DFT results

formula, theory, remark, "substitutional formation energy E_form (Pd supplied by solid palladium, Ir removed to solid iridium) [eV]", "seg. energy (ref. like site at depth 4.6 Å, negative favors this site) [eV]"
stepped Ir(211) with one Ir atom at a depth of 2.2 Å replaced by Pd, BEEF-vdW on rescaled rev-vdW-DF2 geometries, the same calculation in rev-vdW-DF2 missed its lab check on pure metals, 0.34, -0.17